DFT results

Compound, Case, Method, Remark, Result
"aminated monoclinic HfO2(001), with 3.8 bridging NH2 and 3.8 bridging OH per nm², then modified (NH2 replaced by Cl: 0.9 per nm²)", "recoil ejection of HfCl from the surface, outward-normal kick to HfCl (5× Hf-O surface bonds, Hf at −2.54 Å relative to the highest atom), 1.06 nm² cell area, 0 K, one trajectory, 17.14 eV recoil, fragment comprising the kicked atoms and ligands that remained bound to them, less any that dissociated", r2SCAN molecular dynamics, "may be off, as the trajectory didn't conserve energy well", μ of the departing fragment within its integration spheres at 119.8 fs 0.00 μB; μ of the departing fragment within its integration spheres at 142.3 fs 0.00 μB; μ of the departing fragment within its integration spheres at 167.8 fs 0.00 μB; μ of the departing fragment within its integration spheres at 194.8 fs 0.00 μB; μ of the departing fragment within its integration spheres at 221.8 fs 0.00 μB; μ of the departing fragment within its integration spheres at 251.8 fs 0.00 μB
HF-modified (6.9 nm⁻²) reconstructed a-Si3N4 surface with NH2 and NH, "recoil ejection of SiF2 from the surface, outward-normal kick to SiF2 (2× Si-N surface bonds, Si at −3.41 Å relative to the highest atom), 1.16 nm² cell area, 0 K, one trajectory, 14.59 eV recoil, fragment comprising the kicked atoms and ligands that remained bound to them, less any that dissociated", r2SCAN molecular dynamics, a learned potential made the glass, μ of the departing fragment within its integration spheres at 158.86 fs 0.43 μB; μ of the departing fragment within its integration spheres at 209.94 fs 0.45 μB